the aqueous equilibrium [MnCl(H2O)5]²⁺ ⇌ [MnCl(OH)(H2O)4]⁺ + H⁺ | r2SCAN-D4/SMD//B3LYP-D4 with 12 explicit outer waters (remark: the same calculation in ωB97M-V/SMD missed its lab check; the method's mean absolute error on like measurements is 2.6 log units) | pKa at 25 °C: -1.3
a-InGaZnO<sub>4</sub> (cooling rate 270 K/ps), In atom (with a share of the trapped electrons; neighbours O at 2.17, 2.25 and 2.48 Å; nearest metal Zn at 2.65 Å; 3.49 Å from the defect) at interstitial H (charge -1; as a hydroxyl; nearest metals Ga at 2.5 Å, Zn at 2.6 Å, Zn at 2.7 Å, In at 2.7 Å and Zn at 2.8 Å) | LAK on r2SCAN geometries (remark: such values missed their lab check, which had only other elements; a learned potential made the glass; it may ionize in a larger cell; metals trap two of the electrons, and in HSE06 such forms are almost never as stable as charge +1; includes a lasting rearrangement of the glass; the sign means little, as η is near 1) | quadrupole coupling C_Q of ¹¹⁵In: 356 MHz | field-gradient asymmetry η: 0.98
amorphous In-Ga-Zn oxide (In:Ga:Zn = 2:3:1), O atom (bonded to 2 In and 1 Ga; 2.52 Å from the defect) at interstitial H (charge +1; as a hydroxyl; nearest metals Ga at 2.4 Å, Zn at 2.8 Å, In at 2.8 Å, In at 3.4 Å and In at 3.5 Å) | LAK on r2SCAN geometries (remark: such values missed their lab check; a learned potential made the glass) | quadrupole coupling C_Q of ¹⁷O: 3.43 MHz
overall ALD reaction Ru(CH<sub>2</sub>CHCHCH<sub>2</sub>)(CO)<sub>3</sub>(g) + 2 N<sub>2</sub>H<sub>4</sub>(g) → Ru(s) + 4 HCN(g) + 3 CO(g) + 5 H<sub>2</sub>(g) | optB88-vdW//rev-vdW-DF2 (remark: this method missed its lab check, putting depositions too far uphill) | electronic reaction energy: 6.60 eV | reaction free energy with each gas at 1 bar (200 °C): -0.87 eV | reaction free energy with each gas at 1 bar (300 °C): -2.12 eV | reaction free energy with each gas at 1 bar (400 °C): -3.38 eV